First-principles data

Compound; Symmetry; Case; Theory; Remark; Result; experiment
AgAl₆; #12; V_Ag⁰ center, cell size N_atoms = 28; DFT-LDA; -; density of states within about 0.4 eV of the Fermi level 0.417 states/eV per atom; -
Ti3Co3GeSi2; P-62m; -; PET-OMat-S (machine-learned potential); -; "shear modulus (Hill average) 86.69 GPa; Young's modulus (Hill average) 222.5 GPa; elastic constant C11 273.2 GPa; elastic constant C12 104.0 GPa; elastic constant C13 134.1 GPa; elastic constant C33 248.7 GPa"; -
Ta₂VCN₂(010) surface; #38; 18.1 Å thick; DFT (PBE); -; work function 4.25 eV; -
hafnium silicon selenide(100) surface; #129; 7.1 Å thick; DFT (PBEsol); doubtful: it includes the strain energy of another functional's geometry; surface energy 1.82 J/m²; -
NaCrSe₂; #166; V_Na⁰ center, cell size N_atoms = 28; AM05; -; "net spin moment of the cell 20.01 μB; largest spin moment on one atom 3.003 μB"; -
W2Co2BP; Pmn21; -; MACE-MPA-0 (machine-learned potential); without LO-TO splitting; top optical phonon 518 cm⁻¹; -
Sr2Ni2SiGe; Pmm2; neutral Si vacancy, 24-atom cell, from the pure elements; r2SCAN meta-GGA; doubtful: it includes the strain energy of another functional's geometry; defect formation energy 2.14 eV; -
InTe; Fm-3m; (110) surface, 6.7 Å film; DFT (PBE); -; "mean distance to the nearest neighbour 3.082 Å; distance between the film's outermost nuclei 4.314 Å; shortest distance between two atoms 3.073 Å"; -
rock salt scandium nitride(001) surface; -; 18.0 Å thick; LDA (VWN); -; theoretical band gap 0.00 eV; bulk ScN (Fm-3m): band gap = 0.9 eV
ordered Ga₀.₅Al₀.₅P(112̄0) surface; #156; 11.5 Å thick; HSE06@PBE; -; ionization potential 6.00 eV; -
L10 CoPt(110) surface; #123; 3.8 Å thick; DFT (PBEsol); -; "mean distance to the nearest neighbour 2.465 Å; distance between the film's outermost nuclei 1.867 Å; shortest distance between two atoms 2.429 Å"; -
La2SO6; C2/c; -; DFT (PBEsol); -; volume 13.4 Å³ per atom; -
boron phosphide; -; (110)-oriented film, ~8 Å thick; r2SCAN meta-GGA; -; ionization potential 5.85 eV; -
hcp iron(0001) surface; #194; 15.4 Å thick; DFT-LDA; doubtful; work function 5.24 eV; Fe (Im-3m): work function = 4.7 eV (approximate value, photoelectric)
Sn3SSe5; -; sheet; r2SCAN meta-GGA; doubtful; ionization potential 6.26 eV; -
Cd₂InVAs₄; #82; Tl_Cd center (site 2 of 2), substituted fraction x = 1/8; HSEsol; doubtful; "net spin moment of the cell 1.012 μB; largest spin moment on one atom 0.525 μB"; -